DFT results

compound  space group  method  net magnetization [μB per atom]
V12Sn3Bi  #47  r2SCAN  0.00
Cr2C  #62  r2SCAN  0.00
MoMn3Ni12  #123  r2SCAN  0.00
Y3SiN  Cmcm  r2SCAN  0.00
RaAgAmSe3  #63  r²SCAN+rVV10  1.00
YScMgIn  #216  r2SCAN  0.00
Cu8Fe2O5(PO4)4  C2/m  r²SCAN+U  0.00
La3ZnO6  #36  r2SCAN  0.10
Fe15O16  C2/m  r²SCAN+U  0.06
CaEuSe2  #166  r²SCAN+rVV10  1.75
AgCuFe2O4  P-6m2  r²SCAN+U  0.00
Ba4ZrOs3O12  #166  r2SCAN  0.00
YbCrF6  #148  r²SCAN+U  0.25
MoNi6Pd  #123  r2SCAN  0.00
HfTi2Ga2  #127  r2SCAN  0.00
C12H16CoN6O2S2  #2  r²SCAN+rVV10  0.08
CeEuAl2O6  #44  r2SCAN  0.58
Ni2MnSi  #123  r2SCAN  0.00
Rb2LiVF6  #225  r²SCAN+U  0.20
CoCrS3  P21/m  r2SCAN  0.60
CeYbSi2O7  #5  r²SCAN+U  0.00
V2Ni3Pd4  #12  r2SCAN  0.00
CeBiOS2  #129  r²SCAN+rVV10  0.16
FrNiCl3  #194  r²SCAN+U+rVV10  0.00
LaMn4Ga8  #139  r2SCAN  0.00
ZnFe2O4  #156  r²SCAN+U  0.24
Ba2Eu2Bi2O  #139  r²SCAN+rVV10  2.00
HgAuUTe3  #63  r²SCAN+rVV10  0.34
PbMnPtO6  #163  r2SCAN  0.00
Mn3Pt4Ga  #139  r2SCAN  0.00
Tl2SrFeCl6  #14  r²SCAN+U+rVV10  0.00
Gd5CuBi3  P63/mcm  r²SCAN+rVV10  4.42